Task: estimate the DFT-HSE06 result for an orthorhombic InGa2Sb3(010) slab (No. 20) (9.4 Å thin film) (remark: doubtful: the cells may differ in a second way, such as a distortion that only some of them made, so their differences needn't come from the stated change).
Answer: work function 4.18 eV

Task: estimate the DFT-PBEsol result for tetragonal LaCuCoP2 (No. 119).
Answer: lattice constant a 3.906 Å, lattice constant c 10.12 Å, density 6.950 g/cm³, mean distance to the nearest neighbour 2.437 Å and shortest distance between two atoms 2.276 Å

Task: estimate the DFT-HSE06 result for germanium-site aluminum in rhombohedral BaSrPtGe (No. 160) (on 1 of 7 sublattice sites).
Answer: density of states within about 0.4 eV of the Fermi level 0.588 states/eV per atom

Q: What does r2SCAN+rVV10 give for trigonal BaMnPtO6 (No. 149) (remark: doubtful: the gap is so narrow that the bands may be crossed or inverted)?
A: The calculated band gap is 0.13 eV.

Task: estimate the mBJ result for triclinic SnPb5O8 (No. 2) (remark: doubtful).
Answer: hole mass (harmonic mean over directions) 2.194 m_e

Task: estimate the r2SCAN+rVV10 result for a tetragonal Mn3Ni2(101) slab (No. 123) (10.8 Å thin film).
Answer: work function 3.84 eV

Q: What does r2SCAN+SOC give for molybdenum-site gold in beta-MoGe2 (No. 139) (on 1 of 16 sublattice sites)?
A: The density of states within about 0.4 eV of the Fermi level is 0.210 states/eV per atom.

Task: estimate the DFT-r2SCAN result for rhombohedral La2RuAlO6 (No. 148).
Answer: density of states within about 0.2 eV of the Fermi level 0.425 states/eV per atom, spin polarisation near the Fermi level -99.84 % and largest spin moment on one atom 0.647 μB

Task: estimate the DFT-PBEsol result for germanium-site aluminum in monoclinic W3MoGe2Si6 (No. 12) (doped with 25% aluminum).
Answer: density of states within about 0.4 eV of the Fermi level 0.203 states/eV per atom

Task: estimate the DFT-r2SCAN result for cubic HfCu4Al (No. 216).
Answer: lattice constant a 6.881 Å

Q: What does DFT (LDA) give for tellurium-site bismuth in monoclinic Cu2Te (No. 12) (on 1 of 8 sublattice sites)?
A: The density of states within about 0.4 eV of the Fermi level is 0.268 states/eV per atom.

Task: estimate the DFT-r2SCAN result for monoclinic La2Pd7PtAl6 (No. 6).
Answer: reflectance at 589 nm 65.69 %, refractive index at 589 nm 1.391, extinction coefficient at 589 nm 3.241, refractive index at 193 nm 1.546 and extinction coefficient at 193 nm 1.602